Relaxed structures from a DFT study of the aqueous oxidation of the Cd-Se bond of Cd(OH)(H2O)2-SeH (a cluster model of CdSe) by H2O2; 3 further explicit waters, multistep oxidation

They can include metastable forms and fragments. Learned potentials proposed many of the starting structures.

The reactants' complex (1 Cd, 14 H, 8 O and 1 Se atoms, singlet), relaxed in B3LYP-D4 in a continuum of water:
24
pbc="F F F"
O -0.457 -1.439 -1.477
Cd -1.714 -0.047 -0.422
O -0.671 -0.028 1.674
O -0.354 1.881 -0.883
Se -4.175 0.622 -0.251
O 1.995 0.597 -1.058
O 1.835 -0.409 -2.081
O 0.746 -3.147 0.121
O 1.864 -0.94 1.136
O -0.579 2.731 1.756
H -0.929 -1.81 -2.237
H 0.269 -0.317 1.575
H -0.629 0.936 1.887
H 0.556 1.495 -1.004
H -0.575 2.337 -1.711
H -3.873 1.697 0.713
H 2.059 0.061 -0.217
H 0.904 -0.792 -1.893
H 1.32 -3.71 -0.418
H 0.243 -2.571 -0.535
H 1.583 -1.845 0.822
H 2.566 -1.073 1.79
H -0.535 2.646 0.778
H -1.447 3.125 1.936

The products' complex (1 Cd, 14 H, 8 O and 1 Se atoms, singlet), relaxed in B3LYP-D4 in a continuum of water:
24
pbc="F F F"
O -1.124 1.351 -2.612
Cd 0.405 1.133 -1.176
O 0.445 -1.239 -1.013
O -0.729 1.744 0.8
Se 3.777 0.597 -0.922
O 2.318 1.47 -0.282
O 1.562 0.874 2.137
O -2.761 -0.535 -1.718
O 0.288 -1.485 1.672
O -2.299 -0.467 0.999
H -0.762 1.193 -3.497
H 0.42 -1.439 -0.041
H -0.407 -1.554 -1.356
H -0.048 1.587 1.491
H -1.39 1.013 0.929
H 3.39 -0.78 -0.531
H 1.997 1.115 1.257
H 2.158 1.164 2.842
H -2.147 0.15 -2.127
H -2.611 -1.35 -2.22
H 0.811 -0.696 1.965
H 0.655 -2.248 2.143
H -2.439 -0.599 0.029
H -1.512 -1 1.232

An intermediate (1 Cd, 14 H, 8 O and 1 Se atoms, singlet), relaxed in B3LYP-D4 in a continuum of water:
24
pbc="F F F"
O 0.002 -2.068 -0.222
Cd -0.858 -0.453 -1.703
O -3.04 -1.068 -0.591
O 1.484 0.242 -1.924
Se -1.44 -1.118 -4.124
O -1.111 1.233 -0.265
O -1.875 0.838 0.914
O 1.311 1.984 0.171
O -0.049 -0.781 2.15
O 2.181 0.71 2.391
H 0.918 -2.292 -0.449
H -2.968 -1.946 -0.187
H -2.828 -0.431 0.135
H 1.627 0.679 -2.778
H 1.591 0.951 -1.242
H -0.075 -0.87 -4.621
H 0.318 1.764 0.09
H -1.23 0.293 1.434
H 1.929 1.278 1.617
H 1.392 2.943 0.059
H 0.042 -1.661 0.682
H -0.282 -1.256 2.961
H 0.786 -0.276 2.346
H 2.174 1.304 3.157

An intermediate (1 Cd, 14 H, 8 O and 1 Se atoms, singlet), relaxed in B3LYP-D4 in a continuum of water:
24
pbc="F F F"
O 0.814 -0.385 -2.849
Cd -0.086 0.939 -1.428
O -1.656 -0.61 -0.583
O 1.478 0.707 0.278
Se -1.196 3.302 -1.045
O -1.622 3.288 0.66
O -0.115 1.838 2.131
O 1.216 -1.972 0.821
O 0.089 -2.541 -1.586
O -1.023 -0.768 2.066
H 0.411 -0.255 -3.72
H -1.531 -0.65 0.402
H -1.279 -1.455 -0.912
H 1.024 1.148 1.043
H 1.498 -0.254 0.507
H 0.132 3.977 -1.006
H -0.712 2.444 1.553
H 0.163 2.363 2.896
H 0.877 -2.318 -0.044
H 1.942 -2.555 1.086
H 0.405 -1.787 -2.191
H 0.102 -3.355 -2.111
H -0.211 -1.26 1.822
H -0.717 0.159 2.209

An intermediate (1 Cd, 14 H, 8 O and 1 Se atoms, singlet), relaxed in B3LYP-D4 in a continuum of water:
24
pbc="F F F"
O -1.612 -1.269 0.449
Cd 0.222 0.126 -0.297
O -1.366 1.88 -0.867
O 0.211 -0.664 -2.332
Se 0.693 1.113 2.231
O 1.252 -0.437 2.919
O -1.434 1.011 -3.415
O 1.642 -1.67 0.647
O -0.838 -2.028 2.924
O 2.076 1.562 -1.109
H -2.413 -0.727 0.516
H -1.458 1.731 -1.847
H -0.95 2.751 -0.773
H -1.406 -1.553 1.382
H -0.147 -1.563 -2.314
H -0.741 1.054 2.613
H -0.774 0.307 -3.074
H -0.948 1.528 -4.074
H 2.551 -1.54 0.339
H 1.612 -1.285 1.582
H -0.037 -1.417 3.002
H -1.439 -1.761 3.634
H 2.618 1.081 -1.754
H 2.684 1.771 -0.382

An intermediate (1 Cd, 14 H, 8 O and 1 Se atoms, singlet), relaxed in B3LYP-D4 in a continuum of water:
24
pbc="F F F"
O -2.554 1.179 0.642
Cd -0.458 0.81 0.741
O 1.304 1.372 1.862
O 0.41 1.244 -1.39
Se -0.038 -1.954 0.851
O 0.348 -1.165 -2.667
O 1.737 -1.123 2.604
O -3.173 -0.893 -0.818
O 2.836 1.838 -0.248
O -1.019 -2.455 -0.651
H -2.703 2.026 0.196
H 1.619 -0.138 2.439
H 1.114 2.062 2.514
H 0.424 0.392 -1.899
H 1.351 1.464 -1.179
H 1.205 -1.783 0.08
H -0.195 -1.159 -3.47
H 1.323 -1.289 3.464
H -2.998 -0.063 -0.261
H -3.957 -1.308 -0.427
H 2.334 1.753 0.618
H 3.094 2.769 -0.309
H -0.165 -1.703 -2.014
H -1.839 -1.875 -0.677

An intermediate (1 Cd, 14 H, 8 O and 1 Se atoms, singlet), relaxed in B3LYP-D4 in a continuum of water:
24
pbc="F F F"
O -1.457 -0.738 -1.787
Cd -0.019 -0.189 -0.251
O -1.341 1.826 0.331
O 1.458 0.478 1.294
Se 2.098 -2.199 -0.661
O 3.12 -1.349 0.584
O -2.878 -2.437 -0.442
O -1.271 -1.401 1.463
O 1.226 1.409 -1.718
O 1.187 2.963 0.573
H -0.978 -1.155 -2.518
H -0.614 2.478 0.447
H -1.833 2.131 -0.447
H -3.796 -2.127 -0.429
H 1.087 0.271 2.165
H 1.454 -3.174 0.25
H 1.393 2.061 0.985
H -0.711 -2.094 1.846
H 0.635 1.723 -2.42
H -1.936 -1.878 0.898
H -2.376 -1.789 -1.051
H 1.31 2.165 -1.095
H 1.72 3.623 1.038
H 2.522 -0.597 0.946

An intermediate (1 Cd, 14 H, 8 O and 1 Se atoms, singlet), relaxed in B3LYP-D4 in a continuum of water:
24
pbc="F F F"
O -1.005 -0.02 1.364
Cd 0.346 -0.262 -0.357
O 0.625 2.161 -0.543
O 1.791 -0.692 -1.958
Se 2.849 -0.619 1.248
O 3.697 -1.039 -0.307
O -0.617 2.518 1.833
O -0.035 -2.714 -0.297
O -3.261 -0.586 0.186
O -1.557 -0.055 -1.846
H -0.829 1.531 1.741
H 1.568 2.373 -0.464
H 0.214 2.464 0.309
H 1.926 0.124 -2.461
H -1.549 -0.768 -2.503
H 3.152 0.831 1.251
H -0.725 -0.61 2.078
H -3.911 0.099 0.4
H -0.213 -3.004 0.612
H 0.783 -3.174 -0.545
H -2.445 -0.376 0.747
H 2.982 -0.897 -1.047
H -2.315 -0.261 -1.238
H -1.471 2.973 1.8

An intermediate (1 Cd, 14 H, 8 O and 1 Se atoms, singlet), relaxed in B3LYP-D4 in a continuum of water:
24
pbc="F F F"
O -0.477 -1.46 -1.138
Cd -0.086 0.701 -1.311
O 0.43 1.222 0.893
O -2.354 1.229 -0.597
Se 0.562 2.436 -3.091
O 2.367 -0.487 -1.3
O 2.056 -1.863 -0.975
O -2.486 -1.267 0.497
O 3.104 0.495 1.137
O -1.179 -0.159 2.594
H -0.771 -1.786 -2.001
H -0.116 0.706 1.542
H 1.367 0.989 1.077
H -2.927 1.371 -1.366
H -2.648 0.372 -0.203
H -0.461 3.4 -2.643
H 2.711 -0.138 -0.439
H 1.035 -1.831 -1.01
H -3.118 -2 0.453
H -1.731 -1.475 -0.149
H 3.363 -0.154 1.811
H 3.774 1.196 1.182
H -0.708 -0.831 3.109
H -1.707 -0.665 1.926

An intermediate (1 Cd, 14 H, 8 O and 1 Se atoms, singlet), relaxed in B3LYP-D4 in a continuum of water:
24
pbc="F F F"
O 1.043 1.719 -0.758
Cd -0.256 0.111 -0.151
O -0.48 -2.863 -2.128
O -1.927 -0.891 -1.112
Se -0.966 -0.014 2.493
O 1.303 -1.622 -0.454
O -3.069 -1.246 1.256
O 2.967 0.158 -1.717
O 1.444 2.731 1.629
O 0.302 1.011 3.325
H 0.593 2.297 -1.392
H 2.306 0.842 -1.397
H -1.124 -2.163 -1.8
H -2.365 -0.304 -1.745
H -2.753 -1.113 0.312
H -1.996 1.039 2.382
H 2.019 -1.16 -0.955
H -3.824 -0.647 1.356
H 0.704 1.644 2.661
H -0.834 -3.709 -1.815
H 1.291 2.419 0.681
H 1.004 3.592 1.69
H 3.796 0.366 -1.26
H 0.824 -2.199 -1.101

The products' complex (1 Cd, 14 H, 8 O and 1 Se atoms, singlet), relaxed in B3LYP-D4 in a continuum of water:
24
pbc="F F F"
O 2.161 0.813 0.915
Cd 0.441 0.556 -0.401
O 0.335 -1.849 0.319
O -0.942 0.957 1.606
Se -1.417 -0.943 -2.933
O -1.404 0.231 -1.559
O 1.084 -0.707 2.719
O 1.763 -0.015 -2.386
O 0.365 2.897 -1.067
O -3.071 -0.259 0.376
H 2.944 0.442 0.48
H 0.546 -1.7 1.269
H -0.596 -2.121 0.302
H -0.474 0.384 2.246
H -1.766 0.474 1.354
H -1.21 -2.197 -2.165
H 1.642 -0.12 2.1
H 1.642 -0.941 3.474
H 1.093 -0.483 -2.925
H 2.422 -0.693 -2.164
H 0.575 3.474 -0.315
H -0.54 3.141 -1.321
H -2.479 -0.128 -0.435
H -3.114 -1.217 0.511

The reactants' complex (1 Cd, 14 H, 8 O and 1 Se atoms, singlet), relaxed in B3LYP-D4 in a continuum of water:
24
pbc="F F F"
O -0.113 -0.615 -1.537
Cd -1.475 0.652 -0.375
O -0.406 1.025 1.711
O 0.005 2.568 -0.896
Se -3.763 1.81 -0.688
O 2.36 1.178 -0.668
O 2.305 0.218 -1.747
O 0.397 -2.388 0.27
O 1.86 -0.455 1.431
O -2.121 -1.428 0.843
H -0.528 -0.883 -2.37
H 0.452 0.53 1.716
H -0.161 1.961 1.775
H 0.898 2.147 -0.835
H -0.096 2.817 -1.827
H -4.529 0.579 -0.423
H 2.289 0.606 0.143
H 1.325 -0.095 -1.725
H 0.695 -3.25 -0.056
H 0.227 -1.803 -0.544
H 1.45 -1.288 1.077
H 2.474 -0.715 2.134
H -2.258 -1.224 1.781
H -1.285 -1.947 0.808

A reactant or product on its own (1 Cd, 6 H, 4 O and 1 Se atoms, singlet), relaxed in B3LYP-D4 in a continuum of water:
12
pbc="F F F"
O 1.261 0.804 2.545
Cd -0.036 0.073 1.084
O -0.151 1.833 -0.545
O 1.353 -1.109 -0.492
O -1.855 -0.847 0.486
Se -1.951 -1.465 -1.215
H 0.875 0.625 3.415
H 0.728 2.146 -0.812
H -0.545 1.473 -1.358
H 1.777 -1.884 -0.087
H 0.679 -1.477 -1.098
H -2.135 -0.171 -1.921
